DFT results

Within AM05, Cr1 Fe3 Ta2 in R$\bar{3}$m is found to have an average DOS within approximately ±0.4 eV of the Fermi level of 1.322 states/eV per atom, a spin polarisation near the Fermi level of -9.12 % and a maximum spin magnetic moment on a single atom of 0.446 μB.